At the r2SCAN level, an O atom (bonded to 1 In, 2 Ga and 1 Zn at 1.82 to 2.52 Å) in amorphous In-Ga-Zn oxide (In:Ga:Zn = 1:4:1) (defect-free, quenched sample 4) (remark: such values missed their lab check; a learned potential made the glass; the sign means little, as η is near 1) shows a ¹⁷O quadrupole coupling constant (C_Q) of 4.24 MHz and an asymmetry parameter η of the electric field gradient tensor of 0.92.